Computed values

At the optB88-vdW//rev-vdW-DF2 level, Mn5Si3-type Zr5Si3 (space group P63/mcm, No. 193) (remark: not checked against measurements) shows a Gibbs free energy of formation at 200 °C (harmonic approximation) of -0.754 eV atom⁻¹, a Gibbs free energy of formation at 300 °C (harmonic approximation) of -0.750 eV atom⁻¹ and a Gibbs free energy of formation at 400 °C (harmonic approximation) of -0.745 eV atom⁻¹.
At the CCSD(T)//ωB97X-D3(BJ) level, the gas-phase reaction e + MoO → O⁺ + Mo + 2e (remark: not checked against measurements; some of this molecule's thresholds have a large triples correction) shows a minimum energy thermochemically required for the reaction at 0 K of 18.84 eV.
According to B2GP-PLYP-D3(BJ)//ωB97X-D3(BJ), the gas-phase dissociative ionization e⁻ + Zn(NMe2)2 → Zn(NMe2) + NMe2⁺ + 2 e⁻ (remark: not checked against measurements; a ground state's spin is unsure; the ion is taken intact, though it has a lower isomer) has a minimum energy thermochemically required for the reaction at 0 K of 11.79 eV.
According to HSE06 hybrid DFT, an O vacancy holding two H (charge +1; as two H on metals; the missing O was bonded to 4 Zn; nearest metals Zn at 1.8 Å, Zn at 2.1 Å, Zn at 2.5 Å, Zn at 2.8 Å and Ga at 3.4 Å) in a-In–Ga–Zn–O with cation ratio In:Ga:Zn = 1:3:6 (remark: not checked against measurements; a learned potential made the glass; the structure isn't a minimum in HSE06) has an energy of charge state q minus the mean energy of states q−1 and q+1 (q is never stable when positive) of 2.48 eV.
According to r2SCAN meta-GGA, wurtzite AlN with B on 25% of the cation sites, with the dopants filling adjacent basal planes in turn (stress-free, Al36B12N48 cell, single domain) (remark: not checked against measurements) has a stiffness coefficient C11 of 357 GPa, a stiffness coefficient C12 of 114 GPa, a stiffness coefficient C13 of 113 GPa, a stiffness coefficient C33 of 416 GPa and a stiffness coefficient C44 of 115 GPa.
At the optB88-vdW//r²SCAN+rVV10 level, the reaction Ru(tmm)(CO)3 → C7H5O3Ru* + H* (by C-H scission; Ru(tmm)(CO)3 = tricarbonyl(trimethylenemethane)ruthenium) at a full inhibitor layer of butanethiol (bound by BuSH → C4H9S* + ½ H2; 5.9 per nm²) on bare Mo(110) (1.54 nm² cell) (remark: not checked against measurements; from a constrained structure, not a true saddle; the inhibitors move aside, over an unknown barrier) shows a transition-state energy relative to the separated reactants of 3.60 eV, a reaction barrier from the adsorbed state of 4.07 eV and a ΔE_TS, inhibited minus uninhibited surface, each at its best site of 7.88 eV.
According to r²SCAN-D4/SMD//B3LYP-D4, the reaction Si(SiH3)3-SiH3 + OH⁻ (Si-Si cleavage, aqueous, Si cluster model) (3 further explicit waters, etchant at 1 mol/L, direct path with no adduct) (remark: this method missed its lab check) has a relative Gibbs energy of the pre-reactive complex (25 °C, separated reactants as zero) of 33.8 kJ/mol, a ΔG‡ relative to separated reactants at 25 °C (TS1: Si–O forming, Si–Si breaking, H transfer) of 69.1 kJ/mol, a ΔG(INT) relative to isolated reactants (bond cleaved, new group on central atom, T = 25 °C) of 48.3 kJ/mol, a G(TS2) − G(separated reactants) for H transfer at 25 °C of 53.5 kJ/mol and a relative free energy of the product complex (PC) at 25 °C, with the sum of the isolated reactants set to zero of -45.0 kJ/mol.
According to LAK with a full core hole on r²SCAN geometries, an O atom (neighbours Ga at 1.96 Å (which has 5 O), In at 2.07 Å (5 O), In at 2.12 Å (6 O); 3.97 Å from the defect) at an O vacancy (charge 0; the missing O was bonded to 2 Ga and 1 Zn; nearest metals Zn at 1.6 Å, Ga at 1.6 Å, Ga at 1.6 Å, Ga at 3.1 Å and Ga at 3.3 Å) in a-In–Ga–Zn–O with cation ratio In:Ga:Zn = 1:2:1 (1 eV broadening, energy scale calibrated to ZnO's measured peak) (remark: such values missed their lab check; a learned potential made the glass) has an oxygen K-edge photoabsorption onset (defined by σ reaching 0.25 Mb) of 530.45 eV, a center of gravity of the O K-edge absorption from 528 to 548 eV of 538.45 eV, an O K-edge XAS peak position (1st of 4 peaks) of 533.7 eV, an E_peak (O K-edge XAS, 2nd of 4 peaks) of 535.7 eV, a photon energy at the 3rd of 4 O K-edge absorption maxima of 541.4 eV and an O K-edge XAS peak position (4th of 4 peaks) of 545.6 eV.